r²SCAN ΔSCF on r²SCAN+rVV10 geometries run on clean monoclinic HfO₂(1̄11) slab, Cl atom (bonded to Al, and to Hf of the surface) of intact adsorbed AlMe2Cl, at a coverage of 0.76/nm² (remark: not checked against measurements) finished: core-level Cl 2p3/2 binding-energy shift (relative to Cl bonded to Al in gaseous AlMe2Cl) = -1.04 eV, initial-state part of the Cl 2p3/2 shift (relative to Cl bonded to Al in gaseous AlMe2Cl) = 0.44 eV, final-state (screening) part of the Cl 2p3/2 shift (relative to Cl bonded to Al in gaseous AlMe2Cl) = -1.48 eV
HSE06 ΔSCF on r²SCAN+rVV10 geometries run on amorphous Al₂O₃ with a surface OH density of 7.2 nm⁻², Cl atom (bonded to Si; Cl-Si 2.21 Å; one of 2 alike) of intact adsorbed Si2Cl6, at a coverage of 0.90/nm² (remark: not checked against measurements; one small patch, and a learned potential made the glass; the surface is metastable, as it has a lower form; a bond of the surface opens) finished: Cl 2p3/2 core-electron binding energy shift (ΔCEBE) relative to Cl bound to Si in an isolated Si₂Cl₆ molecule = -2.66 eV
PBEsol ΔSCF on r²SCAN+rVV10 geometries run on clean (111) surface of aluminum, Cl atom (bonded to Al of the surface) of the adsorbed product of the step MoCl5 → MoCl4* + Cl*, at a coverage of 0.91/nm² (remark: not checked against measurements; the product may have lower forms) finished: Cl 2p3/2 XPS chemical shift referenced to Cl bonded to H in the free HCl molecule after addition of the adsorbate-free surface's work function = -5.20 eV
PBEsol ΔSCF on r²SCAN+rVV10 geometries run on clean (111) surface of iridium, Cl atom (bonded to Si, and to Ir of the surface; Cl-Si 2.43 Å, Cl-surface Ir 2.42 Å; one of 2 alike) of intact adsorbed SiHCl3, at a coverage of 0.98/nm² (remark: not checked against measurements; partly dissociated, with a bond stretched by over 18%; at best metastable, as a reacted form is lower) finished: Cl 2p3/2 XPS chemical shift referenced to Cl bonded to Si in the free SiHCl₃ molecule after addition of the adsorbate-free surface's work function = -2.77 eV
RPBE ΔSCF on r²SCAN+rVV10 geometries run on clean C54 TiSi₂(001) surface, Cl atom (bonded to Ti of the surface) of reacted TiCl4 (split into Cl3Ti (on Si and Ti) and Cl (on Ti)), at a coverage of 0.64/nm² (remark: not checked against measurements; the thin slab distorts; the surface is metastable, as it has a lower form; other products may be lower) finished: Cl 2p3/2 XPS chemical shift referenced to Cl bonded to Ti in the free TiCl₄ molecule after addition of the adsorbate-free surface's work function = -4.16 eV
r²SCAN ΔSCF on r²SCAN+rVV10 geometries run on bare TiN(100) surface, Cl atom (bonded to Ti of the surface; one of 2 alike) of reacted Cl2 (split into 2 × Cl (on Ti)), at a coverage of 0.86/nm² (remark: not checked against measurements; other products may be lower) finished: Cl 2p3/2 XPS BE shift (ref. Cl bonded to Cl in Cl₂ gas, adsorbate-free surface WF added) = -7.21 eV, initial-state contribution to the Cl 2p3/2 core-level shift relative to Cl bonded to Cl in gas-phase Cl₂ (work function of the adsorbate-free surface added) = -4.21 eV, final-state effect on the chlorine 2p3/2 core-level shift from chlorine bonded to another Cl atom in an isolated Cl₂ molecule after vacuum-level alignment with the adsorbate-free surface's work function = -3.00 eV
PBEsol ΔSCF on r²SCAN+rVV10 geometries run on p(2×1)-O/Mo(110) (0.5 ML, threefold hollow), Cl atom (bonded to Hf; one of 2 alike) of intact adsorbed HfCl4, at a coverage of 0.89/nm² (remark: not checked against measurements; at best metastable, as a reacted form is lower) finished: Cl 2p3/2 XPS chemical shift referenced to Cl bonded to Hf in the free HfCl₄ molecule after addition of the adsorbate-free surface's work function = -2.38 eV
PBEsol ΔSCF on r²SCAN+rVV10 geometries run on bare RuAl(110), Cl atom (in Cl4Ta; bonded to Ta; one of 2 alike) of reacted TaCl5 (split into Cl4Ta (on Al and Ru) and Cl (on Al and Ru)), coverage 1.00 per nm² (remark: not checked against measurements; other products may be lower) finished: chemical shift ΔE_b of the Cl 2p3/2 photoelectron line against its mean position for the different Ta-bonded Cl atoms in TaCl₅ vapour, on adding the substrate's work function before adsorption = -2.51 eV
HSE06 ΔSCF on r²SCAN+rVV10 geometries run on bare amorphous InGaZnO4, Cl atom (bonded to B, and to Ga of the surface) of intact adsorbed BCl3, coverage 0.86 per nm² (remark: not checked against measurements; one small patch, and a learned potential made the glass; partly dissociated, with a bond stretched by over 18%; at best metastable, as a reacted form is lower) finished: Cl 2p3/2 core-electron binding energy shift (ΔCEBE) relative to Cl bound to B in an isolated BCl₃ molecule = -1.59 eV
r²SCAN ΔSCF on r²SCAN+rVV10 geometries run on bare GaAs(110) surface, Cl atom (bonded to Ga of the surface) of reacted SiH2Cl2 (split into ClH2Si (on As) and Cl (on Ga)), at a coverage of 0.74/nm² (remark: not checked against measurements; other products may be lower) finished: Cl 2p3/2 core-electron binding energy shift (ΔCEBE) relative to Cl bound to Si in an isolated SiH₂Cl₂ molecule = -3.56 eV, Cl 2p3/2 BE shift, initial-state part (reference: Cl bonded to Si in gas-phase SiH₂Cl₂) = -1.23 eV, Cl 2p3/2 final-state shift (screening part only) vs. Si-bonded Cl in SiH₂Cl₂(g) = -2.33 eV
r²SCAN ΔSCF on r²SCAN+rVV10 geometries run on bare NiAl(110) surface, Cl atom (bonded to Al, and to Al of the surface; one of 2 alike) of intact adsorbed AlCl3, at a coverage of 1.08/nm² (remark: not checked against measurements) finished: Cl 2p3/2 XPS chemical shift referenced to Cl bonded to Al in the free AlCl₃ molecule after addition of the adsorbate-free surface's work function = -2.70 eV, initial-state part of BE(Cl 2p3/2) + Φ(adsorbate-free surface) − BE(2p3/2 of Al-bonded Cl in AlCl₃ gas) = 0.02 eV, Cl 2p3/2 BE shift due to final-state effects, referenced to Cl bound to Al in AlCl₃ vapor (WF of the adsorbate-free surface added to the BE) = -2.72 eV
PBEsol ΔSCF on r²SCAN+rVV10 geometries run on α-cristobalite SiO2(101) with 4.9 single silanols per nm², Cl atom (in Cl3HOTa; bonded to Ta; Cl-Ta 2.38 Å; one of 2 alike) of the adsorbed product of the step O-TaCl4* + H2O → O-TaCl3(OH)* + HCl (earlier: TaCl5 binds at O-H and loses Cl as HCl), coverage 0.61 per nm² (remark: not checked against measurements; the product may have lower forms) finished: Cl 2p3/2 binding energy minus the mean 2p3/2 binding energy of the inequivalent Cl atoms bonded to Ta in gaseous TaCl₅ = -1.20 eV